First-principles data

According to DFT-r2SCAN, LaNb2O8Y (No. 82) (remark: doubtful) has a hole mass (harmonic mean over directions) of 1.957 m_e.